DD-RSH-CAM run on GaSb-I, tungsten atom occupying a gallium lattice site (W_Ga) finished: highest stable charge = 1 e, lowest stable charge = -1 e
dielectric-dependent range-separated hybrid r2SCAN run on yttrium atom replacing molybdenum in a free-standing 2H-MoSe2 monolayer (remark: a further charge may be stable) finished: highest stable charge = 1 e, lowest stable charge = -2 e